α-cristobalite SiO₂(101) surface with 4.9 single silanol groups/nm², reaction O-Sn(NMe2)(OH)2* + H2O → O-Sn(OH)3* + HNMe2 (co-reactant's ligand exchange; following O-H* + Sn(NMe2)4 → O-Sn(NMe2)3* + HNMe2 and then O-Sn(NMe2)3* + H2O → O-Sn(NMe2)2(OH)* + HNMe2 and then O-Sn(NMe2)2(OH)* + H2O → O-Sn(NMe2)(OH)2* + HNMe2; the grafted Sn is bonded to one O of the surface), 1.63 nm² surface cell by RPBE//r2SCAN+rVV10 (remark: r2SCAN+rVV10 missed its lab check on barriers) -> activation barrier (from the adsorbed state) 0.20 eV, transition-state energy (relative to the separated reactants) 0.04 eV, reverse barrier (from the adsorbed products) 0.75 eV, overall barrier (largest rise from any state to a later one, desorption included) 0.48 eV
Ge(111):H (1 H per top Ge), etch step (*Ge)GeH3 → *GeH + GeH2(g) (GeH2 leaving; once the site has reacted with 2 H2), 1.25 nm² supercell by r2SCAN+rVV10 (remark: this method missed its lab check on barriers; a lower path may exist; the products lie above the transition state; the saddle covers only part of the step) -> activation barrier 1.50 eV, overall barrier (largest rise from any state to a later one, desorption included) 1.99 eV
amorphous Si3N4 with 4.3 NH2 and 4.3 NH per nm², etch step (*N)3Si(NH2) + HF(g) + HF(g) → (*N)2SiF(NH2) + *NH + HF(g) (HF breaking the Si-N back bond, with a second HF as the proton's relay), initial first coordination shell of one Si: four N neighbors at 1.73, 1.73, 1.79, 1.79 Å, in-plane cell area 1.16 nm² by RPBE//r2SCAN+rVV10 (remark: r2SCAN+rVV10 missed its lab check on barriers; a higher saddle may lie on the way; its edge-sharing tetrahedra may be unusually reactive; one patch of a glass that a learned potential made; one site of one small amorphous model; the saddle may be that of another motion; the surface is metastable, as it has a lower form) -> activation barrier (from the adsorbed state) 0.96 eV, transition-state energy (relative to the separated reactants) -0.18 eV, reverse barrier (from the adsorbed products) 1.76 eV
Si(001)-(2×1)-H surface with the in-plane lattice strained +1.5% from its unstrained value, reaction H* + H* → H2(g) (recombinative desorption; both atoms leave one Si atom) with both atoms from the first of two neighbouring top atoms that aren't dimerised (SiH-H and SiH-H), surface cell area 2.44 nm² by ωB97M-V//r2SCAN+rVV10 with a CCSD(T) cluster correction (remark: r2SCAN+rVV10 missed its lab check on barriers) -> activation barrier (largest rise from a minimum to a saddle) 2.12 eV, reverse barrier (largest rise from a minimum to a saddle) 0.01 eV